Simulation summary

a free-standing (111) slab of polar orthorhombic (Pca21) HfO2 with 5 cation layers (polarization along c, NH3 adsorbed on both sides, 3 per side per 45 Å² surface cell) was studied in r2SCAN+rVV10 (remark: not checked against measurements; includes the effect of the field from its faces' net charge), where its surface excess stress per side of the slab, parallel to the 7.11 Å cell axis (negative if compressive) equals -0.20 N/m, its excess in-plane normal force per unit width per face perpendicular to the 7.11 Å cell edge (positive in tension) equals 0.14 N/m and its abs. excess shear stress (per face, along the 7.11 Å cell axis) equals 0.10 N/m.